DFT-HSE06 run on Zn2Au2Pd5 (C2/m, #12), (010) surface, 6.0 Å film finished: WF = 4.80 eV
DFT-r2SCAN run on Rb2TcCl2I4 (C2/m), (110) surface, 6.1 Å film finished: WF = 5.44 eV
SCAN+rVV10 run on In4Ag (I4/mmm, #139), (110) surface, 4.6 Å film finished: WF = 4.13 eV
DFT-PBEsol run on Mo4TaTi (Cmmm, #65), (100) surface, 8.9 Å film finished: WF = 4.55 eV
r2SCAN+SOC run on PdBaGe2 (R-3m, #166), (11-20) surface, 6.4 Å film finished: WF = 3.25 eV
DFT-PBEsol run on InMgCa (P4/nmm, #129), (100) surface, 8.9 Å film finished: WF = 3.29 eV
SG4 run on Co2YGe2 (P4/nmm, #129), (100) surface, 4.0 Å film finished: WF = 4.07 eV
DFT (LDA) run on MoPtNi2 (I4/mmm), (100) surface, 3.7 Å film finished: WF = 4.95 eV
DFT (LDA) run on HfFeB4 (Cmmm), (010) surface, 9.0 Å film finished: WF = 4.92 eV
DFT-PBEsol run on NiMoTiHf (F-43m, #216), (110) surface, 4.4 Å film finished: WF = 4.10 eV
HISS run on Sc6Ge2PTe3 (C2/m), (010) surface, 17.7 Å film finished: WF = 3.90 eV
vdW-DF3-opt1 run on ZrSc2O (P6_3/mmc, #194), (10-10) surface, 5.4 Å film finished: WF = 3.35 eV